First-principles data

[rev-vdW-DF2] NH2NH on Ru(0001) precovered with 1.3 ethylbenzene molecules per nm², 1.59 nm² cell, PhEt: ethylbenzene (remark: this method missed its lab check on clean surfaces; the clean surface's cell may differ in width): change in adsorption energy from the clean surface (positive if weaker) = 0.33 eV
[rev-vdW-DF2] incoming O atom adsorbed on Mo(110) with 4.6 O per nm² already on the surface, 1.75 nm² of surface per periodic cell (remark: this method missed its lab check on clean surfaces; the clean surface's cell may differ in width): change in adsorption energy from the clean surface (positive if weaker) = 0.17 eV
[RPBE//rev-vdW-DF2] Rh(C2H4)2(acac) adsorbed on Rh(111) precovered with 15.9 Si per nm², 1.57 nm² cell, acac: acetylacetonate (remark: the same calculation in rev-vdW-DF2 missed its lab check on clean surfaces; it may split as it lands; it binds differently on the clean surface): change in adsorption energy from the clean surface (positive if weaker) = 0.03 eV
[r2SCAN+rVV10//rev-vdW-DF2] HF adsorbed on the Ir(211) surface precovered with 12.8 × 10^14 F atoms/cm², 1.09 nm² of surface per periodic cell (remark: the same calculation in rev-vdW-DF2 missed its lab check on clean surfaces; the layer rearranges into a higher form than its reference, and a lower one may exist; an adsorbed state may be short-lived; it binds differently on the clean surface): change in adsorption energy from the clean surface (positive if weaker) = -0.24 eV
[rev-vdW-DF2] Al(C2H5)3 adsorbed on Al-terminated RuAl(100) precovered with 2.5 acac per nm², 1.61 nm² cell, acac: acetylacetonate (remark: this method missed its lab check on clean surfaces; the clean surface's cell may differ in width): change in adsorption energy from the clean surface (positive if weaker) = 0.52 eV
[RPBE//rev-vdW-DF2] atomic Cu adsorbed on Al-terminated θ-CuAl2(001) precovered with 2.7 Al per nm², 1.46 nm² of surface per periodic cell (remark: the same calculation in rev-vdW-DF2 missed its lab check on clean surfaces; the surface itself rearranges): change in adsorption energy from the clean surface (positive if weaker) = -0.64 eV
[rev-vdW-DF2] adsorbed CO on tetragonal MoSi2(112) (Si termination, Si precoverage 15.7 nm⁻²), 1.65 nm² of surface per periodic cell (remark: this method missed its lab check on clean surfaces; the surface itself rearranges; the layer rearranges into a lower form than its reference; the search may have missed a lower arrangement of the layer; the layer is metastable; the clean surface's cell may differ in width): change in adsorption energy from the clean surface (positive if weaker) = -0.26 eV
[RPBE//rev-vdW-DF2] Ni(cyclo[CCHCHCHCH]) adsorbed on Al/Ni-terminated NiAl(110) precovered with 1.8 Ni(Cp) per nm², 1.64 nm² of surface per periodic cell (remark: the same calculation in rev-vdW-DF2 missed its lab check on clean surfaces; the clean surface's cell may differ in width): change in adsorption energy from the clean surface (positive if weaker) = 0.28 eV